Simulation summary

compound	system	theory	remark	result
a-Al2O3 (7.2 OH/nm²)	reaction C3H9OSi* + H2O → C3H10OSi + OH* at a full inhibitor layer of (dimethylamino)trimethylsilane (bound by SiMe3(NMe2) + H* → SiC3H9* + C2H7N; 2.7 per nm²), 1.11 nm² cell, gas at 10 Pa	transition-state theory on ωB97M-V//r2SCAN+rVV10	r2SCAN+rVV10 missed its lab check on layers' densities and losses; a higher saddle may lie on the way; one patch of a glass that a learned potential made; other bonds change too; the slab has a lower form	Arrhenius activation energy for reaction from the adsorbed state (250 °C) 1.33 eV; log k (base 10, k in s⁻¹) for the surface reaction from the adsorbed state at 250 °C -0.2; log10(k_−1/s⁻¹) for the reverse step at 250 °C 6.4; lg of the reactive collision probability at the surface at 250 °C -9.3
monoclinic zirconium oxide	V(Zr) defect, charge -1, spin 1/2, about C1 symmetry, nucleus: O with 1 O at 1.31 Å and 1 Zr at 2.75 Å, part of the defect and with the most spin	DFT-HSE06	the state is in doubt	p-orbital spin population in the atom's PAW sphere 0.528 electrons
Mg at the Σ13 (510)[001] STGB in fcc Cu	one solute atom per 0.98 nm²	DFT-PBEsol	only its sign in r2SCAN was checked against measurements	Rice-Wang change in work of separation per solute atom, solute at its most stable site on either fracture surface (negative if embrittling) 0.07 eV
In-Ga-Zn oxide (amorphous, 3:1:1 metal atomic ratio)	In atom (bonded to 6 O at 2.10 to 2.36 Å), defect-free, quenched sample 4	LAK on r2SCAN geometries	such values missed their lab check, which had only other elements; a learned potential made the glass	indium-115 quadrupolar coupling C_Q -201 MHz
the reaction Pt(CH3)2(CO)* → Pt(CH3)2* + CO* on Si-terminated PtSi(011) (axes b < a < c)	-	harmonic transition-state theory on optB88-vdW//rev-vdW-DF2	the same calculation in rev-vdW-DF2 missed its lab check on barriers	log10(kf/s⁻¹) at 200 °C 9.4; log10(kf/s⁻¹) at 300 °C 10.0; log10(kf/s⁻¹) at 400 °C 10.4
rhombohedral molybdenum(IV) sulfide	Nb(Mo) defect, with the pure elements as reservoirs	r2SCAN+rVV10 with HSE06 band edges	not checked against measurements	energy of defect formation with the Fermi level at the gap centre -1.21 eV; q minimizing the formation energy E_f(q) at EF = Eg/2 above the VBM -1 e
amorphous In-Ga-Zn oxide (In:Ga:Zn = 1:3:6)	O atom (bonded to 2 Ga and 1 Zn at 1.84 to 1.90 Å), defect-free, quenched sample 3	LAK on r2SCAN geometries	such values missed their lab check; a learned potential made the glass	¹⁷O C_Q 5.08 MHz
4H-carborundum	F(C)-V(Si) pair, 4H polytype, charge -2, spin 1/2, on the hexagonal site of Si and the quasi-cubic site of C, about C1 symmetry, nucleus: F with 1 Si at 1.63 Å, part of the defect, 2.75 Å from the atom with the most spin	PBEsol on HSE06 geometries	-	atomic spin population (Voronoi partitioning) 0.013 electrons
gaseous Ta(SH)5⁻	doublet, anion of: pentakis(sulfanyl)tantalum	ωB97X-D3(BJ)	-	charge on the Ta atom from Hirshfeld population analysis (HPA) 0.30 e; least positive Hirshfeld charge on one sulfanyl ligand -0.29 e; most positive Hirshfeld charge on one sulfanyl ligand -0.21 e; Hirshfeld ρs(Ta) 0.77; lowest Hirshfeld spin population on one sulfanyl ligand 0.01; highest Hirshfeld spin population on one sulfanyl ligand 0.06
an isolated pair of neutral P and Pb atoms	lowest electronic state found, positive if the Pb end is positive	scalar-relativistic r2SCAN	-	μ(R = 1.3 Å) 0.61 D; μ(R = 1.4 Å) 0.67 D; μ(R = 1.5 Å) 0.84 D; μ(R = 1.6 Å) 1.05 D; μ(R = 1.8 Å) 1.55 D; μ(R = 2 Å) 2.08 D
Mg in place of Li at the 180° domain wall on (11-20) in R3c LiNbO3	the Y wall, charge +1, defect at (0.25, 0.25, 0.25) of the non-polar parent's rhombohedral cell, one defect per 82 Å² of wall	r2SCAN+rVV10	not checked against measurements; uncorrected for its images' field, which can attract the wall	defect–domain-wall binding energy (positive = attractive) 0.002 eV; energy difference between the two domains (absolute value) 0.000 eV
the reaction Rh(CO)* → Rh* + CO* on Si-terminated MnP-type RhSi(011) (axes b < a < c)	-	harmonic transition-state theory on optB88-vdW//rev-vdW-DF2	the same calculation in rev-vdW-DF2 missed its lab check on barriers	log10(kf/s⁻¹) at 200 °C 0.4; log10(kf/s⁻¹) at 300 °C 2.5; log10(kf/s⁻¹) at 400 °C 4.0; log10 of the reverse rate constant in s⁻¹ at 300 °C, per site at unit coverages 10.2
TiN (100), bare	reaction [C4H9O3P]H* + Mo(NtBu)2(NMe2)2 → [C4H9O3P]Mo(NtBu)2(NMe2)* + HNMe2 (Mo(NtBu)2(NMe2)2 = bis(tert-butylimido)bis(dimethylamido)molybdenum) at a full inhibitor layer of butylphosphonic acid (bound by BuPO3H2 → PC4H10O3* + ½ H2; 5.6 per nm²), less one molecule per cell,, 1.78 nm² cell, gas at 10 Pa	transition-state theory on optB88-vdW//r2SCAN+rVV10	not checked against measurements; from a constrained structure, not a true saddle; with estimated vibrations	Arrhenius activation energy for reaction from the adsorbed state (250 °C) 4.53 eV; log k (base 10, k in s⁻¹) for the surface reaction from the adsorbed state at 250 °C -35.0; lg of the reactive collision probability at the surface at 250 °C -45.6
hydroxylated (101) surface of α-cristobalite SiO2, 4.9 OH nm⁻², all single silanols	reaction O-H* + Si(nPr)(OMe)3 → O-Si(OMe)3* + C3H8 (first ligand exchange), 1.63 nm² cell	r2SCAN+rVV10	not checked against measurements	ΔE_ads before reaction (negative if bound) -1.16 eV; energy of the separated products relative to the separated reactants -1.97 eV; reaction energy from separated reactants to separated products, best site found -2.12 eV; reaction energy from separated reactants to adsorbed products, before desorption -2.11 eV; desorption energy of the gaseous product 0.13 eV
HfO2 in the polar orthorhombic Pca2_1 structure with Gd replacing 6.25% and Si replacing 3.12% of the cations, charge-balanced by vacancies on 1.56% of the O sites	stress-free, one quasi-random Hf29Gd2SiO63 cell, single domain, axis 1 the long one and 3 along the polarization as counted from fluorite	DFT-PBEsol	not checked against measurements	piezoelectric coefficient e33 -0.80 C/m2; piezoelectric coefficient e31 -0.82 C/m2; piezoelectric coefficient e32 -0.94 C/m2; piezoelectric coefficient e15 0.03 C/m2; piezoelectric coefficient e24 0.72 C/m2
the gas-phase dissociative electron attachment e⁻ + SiH(NMe2)3 → SiH(NMe2)2⁻ + NMe2	-	B2GP-PLYP-D3(BJ)//ωB97X-D3(BJ)	not checked against measurements	thermochemical threshold at 0 K 3.19 eV
the gas-phase reaction Si(NMe2)3(dmae) → Si(NMe2)3 + dmae	dmae: 2-dimethylaminoethoxo	a collision-limit estimate on CCSD(T)//PBE0-D3(BJ)	not checked against measurements	upper bound on log10(k∞/s⁻¹) at 200 °C -34.9; upper bound on log10(k∞/s⁻¹) at 300 °C -24.9; upper bound on log10(k∞/s⁻¹) at 400 °C -18.0
In-Ga-Zn oxide (amorphous, 1:3:2 metal atomic ratio)	O atom (bonded to 1 In, 2 Ga and 1 Zn at 1.93 to 2.16 Å), defect-free, quenched sample 7	r2SCAN with semicore states	such values missed their lab check; a learned potential made the glass	¹⁷O C_Q -2.12 MHz
heavily Nb-doped In2O3 (Ia-3) with 3.12% substitution on the In sublattice (9.5×10²⁰ cm⁻³)	periodic array of neutral dopants, site beside 6 O, at the undoped r2SCAN lattice, site symmetry 2, no spin-orbit coupling	DFT-r2SCAN	the same calculation in HSE06 missed its lab check; another form is close in energy, and other methods may prefer it	optical band gap widening of the undoped host with the same number of electrons in the rigid-band model 1.716 eV; electron optical mass (pristine host, rigid-band model, same carrier concentration) 0.463 m₀; rigid-band unscreened plasma energy of the pristine host at equal electron density 2.38 eV
[Ce(SO4)2(H2O)6]⁻(aq)	tricapped trigonal prismatic, doublet, ligand bound by 3 sulfuryl O; ligand, in any protonation state: sulfate	B3LYP-D4/C-PCM with no outer waters	-	O–H bond length for the most positively charged H 0.970 Å; ZPE correction 467.5 kJ mol⁻¹; co-ordination number of the cerium centre 9
the aqueous cleavage of the Si-N bond of SiF3-N(SiH3)2 (a cluster model of silicon nitride) by water (helped by H2PO4⁻)	3 further explicit waters, etchant at 1 mol/L, associative path	B3LYP-D4/C-PCM	this method missed its lab check; another path, with a much lower barrier, may be taken instead; ωB97M-V's Si-N barriers are far below those from measured etch rates	Gibbs energy change at 25 °C on going from the structure at the foot of the ωB97M-V barrier to the one at its top 52.1 kJ mol⁻¹
Sb-doped InGaZnO4 (R3m, 4% of Ga sites, 4.9×10²⁰ cm⁻³)	crystal with Ga and Zn in separate layers, periodic array of neutral dopants, at the undoped r2SCAN lattice, no spin-orbit coupling	DFT-r2SCAN	not checked against measurements; the conduction band edge is ill-defined	doping-induced energy shift of the bottom level of the split CB edge manifold -0.449 eV; spectral weight of the lowest level of the split conduction band edge 61 %; doping-induced shift of the second-lowest level of the split conduction band edge 0.510 eV; spectral weight of the second-lowest sublevel of the split CBM 39 %
amorphous oxide of In and Zn in the atomic ratio 1:5	Zn atom (bonded to 4 O; 3.43 Å from the defect) at an O vacancy holding one H (charge -1; as H on metal; the missing O was bonded to 3 In; nearest metals In at 2.1 Å, In at 2.1 Å, In at 2.3 Å, In at 3.5 Å and Zn at 3.5 Å)	DFT-r2SCAN	not checked against measurements; a learned potential made the glass; it may ionize in a larger cell; metals trap two of the electrons, and in HSE06 such forms are almost never as stable as charge +1; without the cell's charged background, about 0.2 eV higher per unit of positive charge; with the core hole its sign may differ	Zn 1s BE shift (initial state only) vs. mean Zn BE of the defect-free film -0.19 eV; initial-state Zn 1s core-level binding energy shift relative to the same atom in the defect-free structure -0.12 eV
elementary step CO2* + * → CO* + O* on Mo(321)	-	harmonic transition-state theory on r2SCAN+rVV10//rev-vdW-DF2	the same calculation in rev-vdW-DF2 missed its lab check on barriers	log10(kf/s⁻¹) at 200 °C 8.3; log10(kf/s⁻¹) at 300 °C 9.1; log10(kf/s⁻¹) at 400 °C 9.7; log10 of the reverse rate constant in s⁻¹ at 300 °C, per site at unit coverages -3.0; log10 of the reaction probability per incident gas molecule at 300 °C 0.0